First-principles data

vdW-DF2 gives rhombohedral GeO3Ti (R-3, no. 148) (biaxially strained by -3% in the (0001) plane) a direction-averaged hole mass m_h (harmonic mean) of 0.749 mₑ, a strain energy of 17.40 meV/atom and a mean biaxial stress (tension positive) of -6.455 GPa.
PBE+U gives monoclinic Cd2Se3TeZn2 (Pm, no. 6) a direction-averaged hole mass m_h (harmonic mean) of 0.235 mₑ.
PBE gives trigonal GaInP2 (P3m1, no. 156) a direction-averaged hole mass m_h (harmonic mean) of 0.163 mₑ.
r²SCAN predicts that trigonal BInN2 (P3m1, no. 156) has a direction-averaged hole mass m_h (harmonic mean) of 0.424 mₑ.